Simulation summary

wurtzite cadmium sulfide [P63mc, no. 186]; PBEsol; D_calc: 4.873 g/cm3; average nearest-neighbor distance: 2.518 Å; lattice parameter a: 4.119 Å; c: 6.703 Å; average distance from the S site to its 4 nearest neighbors: 2.519 Å; vs expt.: density 4.87 g/cm³, a = 4.135, c = 6.749 Å (hexagonal)
LuAlO3 [P21/m, no. 11]; PBEsol; D_calc: 7.533 g/cm3; average nearest-neighbor distance: 1.970 Å; lattice parameter a: 5.781 Å; b: 3.090 Å; c: 6.172 Å; β angle of the conventional unit cell: 91.95 degrees; vs expt.: LuAlO3 (perovskite, Pnma): density 8.34 g/cm³ (single crystal)
PbSi2N4 [Pm, no. 6]; PBEsol; D_calc: 6.232 g/cm3; average nearest-neighbor distance: 1.830 Å; lattice parameter a: 7.608 Å; b: 3.091 Å; c: 8.060 Å; β angle of the conventional unit cell: 116.1 degrees
PbSnSr2O6 [P4mm, no. 99]; PBEsol; D_calc: 6.864 g/cm3; average nearest-neighbor distance: 2.180 Å; lattice parameter a: 4.134 Å; c: 8.452 Å; shortest interatomic distance involving Pb: 2.090 Å